{"formula": "gallium nitride (GaN)", "case": "defect pair of a Ga vacancy and Al at the Ga position, charge 0, spin 3/2, about Cs symmetry, nucleus: Ga with 4 N at 1.92 to 1.96 Å, 1.92 Å from the atom with the most spin, mean of 2 alike, the lower in isotropic coupling's size of 2 such", "xc": "PBEsol on HSE06 geometries", "e²qQ/h for ⁶⁹Ga [MHz]": 8.88, "integrated spin magnetization in the atom's Voronoi volume [electrons]": -0.001}
{"formula": "monoclinic Ga2O3", "case": "W at the Ga position, charge +2, spin 1/2, on the Ga site with 6 O at a mean 2.00 Å, about Cs symmetry, nucleus: Ga with 4 O at 1.81 to 1.93 Å, 3.4 Å from the atom with the most spin", "xc": "PBEsol on HSE06 geometries", "e²qQ/h for ⁶⁹Ga [MHz]": 31.4, "integrated spin magnetization in the atom's Voronoi volume [electrons]": 0.001}